Computed values

Task: estimate the B2GP-PLYP-D3(BJ)//ωB97X-D3(BJ) result for the gas-phase dissociative electron attachment e⁻ + GaH2Cl → GaH2 + Cl⁻ (remark: not checked against measurements).
Answer: thermodynamic energy threshold E$_{thr}$ at 0 K 1.04 eV

Q: What does r2SCAN-D4//ωB97X-D3(BJ) give for the gas-phase reaction e + Ga(OAc)$_2$ → Ga(OAc) + OAc⁺ + 2e with rearrangement of the cation (remark: not checked against measurements)?
A: The thermodynamic energy threshold E$_{thr}$ at 0 K is 10.27 eV.

Q: What does ωB97M-V//ωB97X-D3(BJ) give for the gas-phase ion-pair formation e⁻ + SnH2Me → SnH2⁺ (as loosely held pieces) + CH3⁻ + e⁻ (remark: not checked against measurements)?
A: The thermodynamic energy threshold E$_{thr}$ at 0 K is 9.40 eV.

Q: What does B2GP-PLYP-D3(BJ)//ωB97X-D3(BJ) give for the TaClBr$_2$ + Cl⁺ + 2e⁻ channel in the electron ionization of gas-phase TaCl$_2$Br$_2$ (remark: not checked against measurements; a ground state's spin is unsure)?
A: The thermodynamic energy threshold E$_{thr}$ at 0 K is 17.43 eV.

Task: estimate the ωB97M-V//ωB97X-D3(BJ) result for the gas-phase dissociative ionization e⁻ + GaCl2(dmae) → GaCl2⁺ + dmae + 2 e⁻ (dmae: 2-dimethylaminoethoxo) (remark: not checked against measurements).
Answer: thermodynamic energy threshold E$_{thr}$ at 0 K 12.89 eV

Task: estimate the ωB97M-V//ωB97X-D3(BJ) result for the gas-phase dissociative electron attachment e⁻ + TaCl3(NEtMe) → TaCl2(NEtMe)⁻ + Cl (remark: not checked against measurements; a ground state's spin is unsure).
Answer: thermodynamic energy threshold E$_{thr}$ at 0 K 3.80 eV

Q: What does CCSD(T)//ωB97X-D3(BJ) give for electron-impact dissociative attachment of CHClI gas forming CHI and Cl⁻ (remark: not checked against measurements; a ground state's spin is unsure; spin-contaminated)?
A: The thermodynamic energy threshold E$_{thr}$ at 0 K is 0.10 eV.

Task: estimate the B2GP-PLYP-D3(BJ)//ωB97X-D3(BJ) result for the gas-phase dissociative ionization e⁻ + Ru(CO)4(NCMe) → Ru(CO)3(NCMe)⁺ + CO + 2 e⁻ (NCMe: acetonitrile) (remark: not checked against measurements).
Answer: thermodynamic energy threshold E$_{thr}$ at 0 K 8.07 eV